{"formula": "Br2 I1 La1", "sg": "Cmcm", "xc": "PBEsol", "lattice constant a [Å]": 4.310, "lattice constant b [Å]": 13.11, "lattice constant c [Å]": 9.219, "density [g/cm³]": 5.429, "mean distance to the nearest neighbour [Å]": 3.078, "mean distance from I to its 2 nearest neighbours [Å]": 3.175}
{"formula": "Ag1 In1 Mn2 Te4", "sg": "I-42m", "case": "(001) biaxial strain, ε = +0.75%", "xc": "DD-RSH-CAM", "net magnetic moment [μB/atom]": 0.0}
{"formula": "Au1 Nb6 Ta1", "sg": "Pm-3", "xc": "LDA", "calculated band gap [eV]": 0.0}
{"formula": "Br6 Cd1 Rb2 Sn1", "sg": "R3", "xc": "AM05", "volume [Å³/atom]": 35}